According to PBEsol, Ga3Al4P7 in R3m, rhombohedral (ordered R3m structure with 14% unlike-atom pairs) has a total energy minus that of the R3m configuration in which 43% of pairs are unlike of -1.674 meV atom⁻¹.